Computed values

vdW-DF-cx predicts that w-boron nitride in P6₃mc (remark: doubtful: it includes the strain energy of another functional's geometry) has an energy relative to the Fmm2 phase of -29.64 meV atom⁻¹.